Within r²SCAN, SnMn3 [Fm-3m] is found to have a crystallographic density Dx of 7.20 g/cm3, an energy relative to competing phases of 39 meV atom⁻¹, an atomisation energy per atom of 3.25 eV/atom and a D(EF) of 0.75 per eV per atom.
Within r2SCAN+U, MgGaTiP3O12 [R3c] is found to have a crystallographic density Dx of 3.33 g/cm3 and an energy relative to competing phases of 10 meV atom⁻¹.